Simulation summary

Ru3Al5 in P4/mmm / GGA-PBEsol / cell parameter a 3.088 angstrom / c-axis lattice parameter 11.36 angstrom / mass per unit volume 6.715 g/cm³ / nearest-neighbor distance averaged over all atoms 2.552 angstrom / mean Ru–neighbor distance (8 nearest neighbors) 2.578 angstrom
6R-TaSe2 in R3m, La substituting for Ta (site 1 of 2), 1 in 8 / r²SCAN+rVV10 / cell parameter a 3.582 angstrom / c-axis lattice parameter 37.72 angstrom / average distance from the dopant site to its 6 nearest neighbors 2.822 angstrom / relative change in volume per atom 5.831 %
IrO2 in #205, point defect Cd_Ir, with 12.5% cadmium / r²SCAN / cell parameter a 4.933 angstrom / average distance from the dopant site to its 6 nearest neighbors 2.205 angstrom / relative change in volume per atom 3.210 %
orthorhombic CaZrO3 in #62, point defect Rh_Ca, on 1 of 8 sublattice sites / GGA-PBEsol / cell parameter a 5.708 angstrom / lattice parameter b 7.984 angstrom / c-axis lattice parameter 5.540 angstrom / average distance from the dopant site to its 8 nearest neighbors 2.620 angstrom / relative change in volume per atom -0.728 %
W3Se2Te4 in #156, point defect As_Se (site 2 of 2), on 1 of 8 sublattice sites / r²SCAN+rVV10 / cell parameter a 3.459 angstrom / c-axis lattice parameter 21.32 angstrom / average distance from the dopant site to its 3 nearest neighbors 2.550 angstrom / relative change in volume per atom -0.331 %
Ca3PdCu in #11 / r²SCAN / cell parameter a 7.894 angstrom / lattice parameter b 4.220 angstrom / c-axis lattice parameter 8.337 angstrom / mass per unit volume 3.717 g/cm³ / nearest-neighbor distance averaged over all atoms 2.874 angstrom / interaxial angle β in the conventional cell 111.0 °
ramsdellite TiO2, point defect Mg_Ti, on 1 of 8 sublattice sites / HSE06 / cell parameter a 9.609 angstrom / lattice parameter b 2.973 angstrom / c-axis lattice parameter 4.930 angstrom / average distance from the dopant site to its 6 nearest neighbors 2.060 angstrom / relative change in volume per atom 3.266 %
Au2In in #36, point defect Cd_In, on 1 of 12 sublattice sites / r²SCAN / cell parameter a 4.469 angstrom / lattice parameter b 9.241 angstrom / c-axis lattice parameter 5.668 angstrom / average distance from the dopant site to its 8 nearest neighbors 2.883 angstrom / relative change in volume per atom -0.542 %
Sc3Sb2S in #164 / r²SCAN / cell parameter a 3.982 angstrom / c-axis lattice parameter 9.909 angstrom / mass per unit volume 5.010 g/cm³ / nearest-neighbor distance averaged over all atoms 2.801 angstrom / minimum atomic pair distance r_min 2.704 angstrom
Ti2GaC MAX phase, point defect Sb_Ga, on 1 of 8 sublattice sites / r²SCAN / cell parameter a 3.082 angstrom / c-axis lattice parameter 13.36 angstrom / average distance from the dopant site to its 12 nearest neighbors 2.972 angstrom / relative change in volume per atom 0.913 %
LaNi6Ge4 in P-6m2, As substituting for Ge (9-fold site), 1 in 12 / r²SCAN / cell parameter a 6.787 angstrom / c-axis lattice parameter 3.858 angstrom / average distance from the dopant site to its 9 nearest neighbors 2.412 angstrom / relative change in volume per atom 0.058 %
Pd3AuZn4 in #123 / r²SCAN / cell parameter a 2.925 angstrom / c-axis lattice parameter 13.43 angstrom